First-principles data

TaCu₃Se₃S (R3m) was studied in r²SCAN, where its 11 component of the elastic stiffness tensor in Voigt notation equals 74.1 GPa, its 12 component of the elastic stiffness tensor in Voigt notation equals 22.3 GPa, its 13 component of the elastic stiffness tensor in Voigt notation equals 24.6 GPa, its 33 component of the elastic stiffness tensor in Voigt notation equals 63.0 GPa, its 44 component of the elastic stiffness tensor in Voigt notation equals 28.7 GPa and its 14 component of the elastic stiffness tensor in Voigt notation equals 6.6 GPa. HP-Bi₂O₃ was studied in r²SCAN, where its 11 component of the elastic stiffness tensor in Voigt notation equals 89.2 GPa, its 12 component of the elastic stiffness tensor in Voigt notation equals 28.3 GPa, its 13 component of the elastic stiffness tensor in Voigt notation equals 8.6 GPa, its 33 component of the elastic stiffness tensor in Voigt notation equals 103 GPa, its 44 component of the elastic stiffness tensor in Voigt notation equals 28.8 GPa and its 15 component of the elastic stiffness tensor in Voigt notation equals 2.3 GPa. Within r²SCAN, MgBeSe2 (Cm) is found to have a 11 component of the elastic stiffness tensor in Voigt notation of 113 GPa, a 12 component of the elastic stiffness tensor in Voigt notation of 27.9 GPa, a 13 component of the elastic stiffness tensor in Voigt notation of 46.0 GPa, a 22 component of the elastic stiffness tensor in Voigt notation of 106 GPa, a 23 component of the elastic stiffness tensor in Voigt notation of 42.4 GPa and a 33 component of the elastic stiffness tensor in Voigt notation of 109 GPa. TaAg₃Te₂Se₂ (Cmm2) was studied in r2SCAN+rVV10 and r2SCAN, where its 11 component of the elastic stiffness tensor in Voigt notation equals 40.9 GPa, its 12 component of the elastic stiffness tensor in Voigt notation equals 20.3 GPa, its 13 component of the elastic stiffness tensor in Voigt notation equals 12.0 GPa, its 22 component of the elastic stiffness tensor in Voigt notation equals 39.9 GPa, its 23 component of the elastic stiffness tensor in Voigt notation equals 12.2 GPa and its 33 component of the elastic stiffness tensor in Voigt notation equals 45.2 GPa. TiPb₃O₅ (P2₁) was studied in r²SCAN, where its 44 component of the elastic stiffness tensor in Voigt notation equals 21.6 GPa, its 55 component of the elastic stiffness tensor in Voigt notation equals 26.2 GPa, its 66 component of the elastic stiffness tensor in Voigt notation equals 29.7 GPa, its 15 component of the elastic stiffness tensor in Voigt notation equals 6.4 GPa, its 25 component of the elastic stiffness tensor in Voigt notation equals 1.2 GPa and its 35 component of the elastic stiffness tensor in Voigt notation equals 3.1 GPa. TaMgLaCaO₆ (Pc) was studied in r²SCAN, where its 44 component of the elastic stiffness tensor in Voigt notation equals 102 GPa, its 55 component of the elastic stiffness tensor in Voigt notation equals 90.9 GPa, its 66 component of the elastic stiffness tensor in Voigt notation equals 74.3 GPa, its 15 component of the elastic stiffness tensor in Voigt notation equals 3.1 GPa, its 25 component of the elastic stiffness tensor in Voigt notation equals -1.5 GPa and its 35 component of the elastic stiffness tensor in Voigt notation equals 0.1 GPa. WBa₂O₃F₄ (Cc) was studied in r²SCAN, where its 46 component of the elastic stiffness tensor in Voigt notation equals 2.3 GPa. Within r²SCAN, chalcopyrite-type LiPN₂ is found to have a 11 component of the elastic stiffness tensor in Voigt notation of 280 GPa, a 12 component of the elastic stiffness tensor in Voigt notation of 22.2 GPa, a 13 component of the elastic stiffness tensor in Voigt notation of 123 GPa, a 33 component of the elastic stiffness tensor in Voigt notation of 222 GPa, a 44 component of the elastic stiffness tensor in Voigt notation of 166 GPa and a 66 component of the elastic stiffness tensor in Voigt notation of 102 GPa. Within r2SCAN+rVV10 and r2SCAN, AlSe (P6₃mc) is found to have a 11 component of the elastic stiffness tensor in Voigt notation of 100 GPa, a 12 component of the elastic stiffness tensor in Voigt notation of 27.6 GPa, a 13 component of the elastic stiffness tensor in Voigt notation of 9.2 GPa, a 33 component of the elastic stiffness tensor in Voigt notation of 32.7 GPa and a 44 component of the elastic stiffness tensor in Voigt notation of 8.1 GPa. Within r²SCAN, β-AlAgO₂ is found to have a 44 component of the elastic stiffness tensor in Voigt notation of 37.4 GPa, a 55 component of the elastic stiffness tensor in Voigt notation of 24.5 GPa and a 66 component of the elastic stiffness tensor in Voigt notation of 31.0 GPa. ZnS (P3m1) was studied in r²SCAN, where its 11 component of the elastic stiffness tensor in Voigt notation equals 133 GPa, its 12 component of the elastic stiffness tensor in Voigt notation equals 57.0 GPa, its 13 component of the elastic stiffness tensor in Voigt notation equals 45.4 GPa, its 33 component of the elastic stiffness tensor in Voigt notation equals 147 GPa, its 44 component of the elastic stiffness tensor in Voigt notation equals 30.6 GPa and its 14 component of the elastic stiffness tensor in Voigt notation equals -9.9 GPa. Within r²SCAN, Fe2Se3S (Pm) is found to have a 11 component of the elastic stiffness tensor in Voigt notation of 259 GPa, a 12 component of the elastic stiffness tensor in Voigt notation of 85.6 GPa, a 13 component of the elastic stiffness tensor in Voigt notation of 41.8 GPa, a 22 component of the elastic stiffness tensor in Voigt notation of 258 GPa, a 23 component of the elastic stiffness tensor in Voigt notation of 39.3 GPa and a 33 component of the elastic stiffness tensor in Voigt notation of 330 GPa. La6FeSn2S14 (P3) was studied in r2SCAN and HSE06, where its 11 component of the elastic stiffness tensor in Voigt notation equals 93.4 GPa, its 12 component of the elastic stiffness tensor in Voigt notation equals 43.3 GPa, its 13 component of the elastic stiffness tensor in Voigt notation equals 47.8 GPa, its 33 component of the elastic stiffness tensor in Voigt notation equals 68.3 GPa, its 44 component of the elastic stiffness tensor in Voigt notation equals 34.5 GPa and its 14 component of the elastic stiffness tensor in Voigt notation equals 2.6 GPa. Within r2SCAN+rVV10 and r2SCAN, TiP₂Se₆ (R3) is found to have a 11 component of the elastic stiffness tensor in Voigt notation of 62.6 GPa, a 12 component of the elastic stiffness tensor in Voigt notation of 19.5 GPa, a 13 component of the elastic stiffness tensor in Voigt notation of 2.3 GPa, a 33 component of the elastic stiffness tensor in Voigt notation of 26.7 GPa, a 44 component of the elastic stiffness tensor in Voigt notation of 7.4 GPa and a 14 component of the elastic stiffness tensor in Voigt notation of -0.4 GPa. Within r2SCAN+rVV10 and r2SCAN, Sn(BF4)F (Cc) is found to have a 11 component of the elastic stiffness tensor in Voigt notation of 74.0 GPa, a 12 component of the elastic stiffness tensor in Voigt notation of 16.4 GPa, a 13 component of the elastic stiffness tensor in Voigt notation of 18.5 GPa, a 22 component of the elastic stiffness tensor in Voigt notation of 22.3 GPa, a 23 component of the elastic stiffness tensor in Voigt notation of 12.3 GPa and a 33 component of the elastic stiffness tensor in Voigt notation of 23.0 GPa. Within r2SCAN+rVV10 and r2SCAN, Ba₂GeS₅ (Cm) is found to have a 46 component of the elastic stiffness tensor in Voigt notation of 2.3 GPa. ordered Hg₀.₅Zn₀.₅Te (Cm) was studied in r2SCAN+rVV10 and r2SCAN, where its 11 component of the elastic stiffness tensor in Voigt notation equals 81.3 GPa, its 12 component of the elastic stiffness tensor in Voigt notation equals 28.0 GPa, its 13 component of the elastic stiffness tensor in Voigt notation equals 33.9 GPa, its 22 component of the elastic stiffness tensor in Voigt notation equals 75.0 GPa, its 23 component of the elastic stiffness tensor in Voigt notation equals 38.0 GPa and its 33 component of the elastic stiffness tensor in Voigt notation equals 72.5 GPa. Zn₂CdMg₂Se₅ (Imm2) was studied in r2SCAN+rVV10 and r2SCAN, where its 44 component of the elastic stiffness tensor in Voigt notation equals 28.9 GPa, its 55 component of the elastic stiffness tensor in Voigt notation equals 28.4 GPa and its 66 component of the elastic stiffness tensor in Voigt notation equals 11.3 GPa. Within r2SCAN+rVV10 and HSE06, InMn₂CuSe₄ (I4̄2m) is found to have a 11 component of the elastic stiffness tensor in Voigt notation of 72.8 GPa, a 12 component of the elastic stiffness tensor in Voigt notation of 51.4 GPa, a 13 component of the elastic stiffness tensor in Voigt notation of 52.3 GPa, a 33 component of the elastic stiffness tensor in Voigt notation of 75.1 GPa, a 44 component of the elastic stiffness tensor in Voigt notation of 24.8 GPa and a 66 component of the elastic stiffness tensor in Voigt notation of 25.4 GPa. Sr4LaO(BO3)3 (Cm) was studied in r²SCAN, where its 44 component of the elastic stiffness tensor in Voigt notation equals 20.3 GPa, its 55 component of the elastic stiffness tensor in Voigt notation equals 36.3 GPa, its 66 component of the elastic stiffness tensor in Voigt notation equals 42.0 GPa, its 15 component of the elastic stiffness tensor in Voigt notation equals 1.7 GPa, its 25 component of the elastic stiffness tensor in Voigt notation equals 1.4 GPa and its 35 component of the elastic stiffness tensor in Voigt notation equals 4.6 GPa. Within r2SCAN+rVV10 and r2SCAN, SnInAgTe₄ (I4̄) is found to have a 11 component of the elastic stiffness tensor in Voigt notation of 40.9 GPa, a 12 component of the elastic stiffness tensor in Voigt notation of 22.6 GPa, a 13 component of the elastic stiffness tensor in Voigt notation of 23.9 GPa, a 33 component of the elastic stiffness tensor in Voigt notation of 42.1 GPa, a 44 component of the elastic stiffness tensor in Voigt notation of 20.6 GPa and a 66 component of the elastic stiffness tensor in Voigt notation of 21.6 GPa. Within r2SCAN+U and HSE06, CaFe₂Ti₂P₆O₂₄ (R3) is found to have a 15 component of the elastic stiffness tensor in Voigt notation of -0.1 GPa. Cr₂CaO₇ (P2₁) was studied in r²SCAN, where its 11 component of the elastic stiffness tensor in Voigt notation equals 65.5 GPa, its 12 component of the elastic stiffness tensor in Voigt notation equals 13.3 GPa, its 13 component of the elastic stiffness tensor in Voigt notation equals 23.1 GPa, its 22 component of the elastic stiffness tensor in Voigt notation equals 63.9 GPa, its 23 component of the elastic stiffness tensor in Voigt notation equals 6.9 GPa and its 33 component of the elastic stiffness tensor in Voigt notation equals 78.3 GPa. AuAg₃S₂ (R32) was studied in r²SCAN, where its 11 component of the elastic stiffness tensor in Voigt notation equals 66.6 GPa, its 12 component of the elastic stiffness tensor in Voigt notation equals 52.0 GPa, its 13 component of the elastic stiffness tensor in Voigt notation equals 34.9 GPa, its 33 component of the elastic stiffness tensor in Voigt notation equals 58.8 GPa, its 44 component of the elastic stiffness tensor in Voigt notation equals 1.6 GPa and its 14 component of the elastic stiffness tensor in Voigt notation equals -1.4 GPa.